First-principles data

Q: What does GGA-PBEsol give for the (110) facet of zincblende GaP (space group F-43m) (3.8 Å slab)?
A: The surface energy σ is 0.70 J m⁻².
In the lab, the (110) surface of GaP (F-43m) shows a surface energy of 0.94 J/m² ((110) face, fracture energy, fracture experiments).

Q: What does GGA-PBEsol give for the (100) facet of cotunnite-type BaH2 (13.3 Å slab)?
A: The surface energy σ is 0.44 J m⁻².

Task: estimate the DFT-LDA result for TiMoN2 (space group P-6m2).
Answer: formation energy from the elements -1.39 eV/atom

Task: estimate the r2SCAN meta-GGA result for SiGeN2O (space group Cc).
Answer: energy relative to the composition-weighted average of Ge2N2O and Si2N2O in their Imm2 forms 5.316 meV/atom